Computed values

We ran DFT (r2SCAN) on Pd on the Ga site (Pd$_{\mathrm{Ga}}$) in zinc-blende gallium(III) arsenide and found that its d$_{NN}$(Pd–As) at q = 0 is 2.43 Å, its Pd off-site displacement, q = 0 is 0.05 Å, its d$_{NN}$(Pd–As) at q = -2 is 2.41 Å and its Pd off-site displacement, q = -2 is 0.03 Å. We ran DD-RSH-CAM on Pd on the Al site (Pd$_{\mathrm{Al}}$) in zinc-blende aluminum arsenide (F$\bar{4}$3m, No. 216) and found that its d$_{NN}$(Pd–As) at q = -2 is 2.44 Å and its Pd off-site displacement, q = -2 is 0.05 Å.